Computed values

InGaZnO4 (amorphous), O atom (bonded to 4 Zn at 1.93 to 2.12 Å), sample 8, generated by quenching, no defect introduced by HSE06 on r2SCAN geometries (remark: such values missed their lab check; a learned potential made the glass) => quadrupole coupling C_Q of ¹⁷O 3.56 MHz